Hf substituting for Ta in VTaC2 (space group R-3m) (25% Hf) was studied in revPBE, where its density of electronic states g(E) within roughly 0.4 eV on either side of the Fermi level equals 0.434 states/eV per atom.